{"compound": "Fm-3m LuS(100) on Pmc21 AlGaN2(010) [wurtzite (10-10)], fit 4", "method": "r2SCAN+rVV10", "shortest distance across [Å]": 2.15, "interface dipole [eV]": -1.44}